Simulation summary

According to DFT-PBEsol, Cl substituting for C in Hf4GaGeC2 (P-6m2) (1 in 8) has a substitution energy of 2.09 eV.